First-principles data

compound & symmetry & system & method & volume [Å³/atom] \\
\hline
CdPO2F & P21/m & - & HSE06+D3 & 14 \\
Hf₂W₇ & P3̄m1 & - & r2SCAN & 17 \\
Mn₃Ge & Pm3̄m & uniaxially strained by -3% along [001] & PET-OMat-S (machine-learned potential) & 12 \\
chromium titanium aluminum carbide & P6₃/mmc & at a pressure of 5 GPa & SevenNet-0 (machine-learned potential) & 11 \\